DFT results

MnPd3Ga2 (space group P2/m) was studied in DFT (r2SCAN), where its average atomic basin volume of manganese from Bader analysis equals 11.3 Å³, its average atomic basin volume of palladium from Bader analysis equals 17.3 Å³ and its average atomic basin volume of gallium from Bader analysis equals 12.2 Å³.
Y3RhPt2Al2Sn (space group Amm2, #38) was studied in DFT (r2SCAN), where its average atomic basin volume of yttrium from Bader analysis equals 14.8 Å³, its average atomic basin volume of rhodium from Bader analysis equals 29.0 Å³, its average atomic basin volume of platinum from Bader analysis equals 30.5 Å³, its average atomic basin volume of aluminum from Bader analysis equals 11.6 Å³ and its average atomic basin volume of tin from Bader analysis equals 24.1 Å³.